{"compound": "ordered Ge0.5Sn0.5O2", "space_group": "Cmmm, orthorhombic", "system": "(010) surface plane, 13.3 Å film", "method": "HSE06@PBE", "theoretical band gap [eV]": 2.67}